Computed values

| Formula | Symmetry | Theory | Mean atomic volume [Å3/atom] |
|---|---|---|---|
| LiPd3 | Fm-3m | GGA-PBE | 14.9 |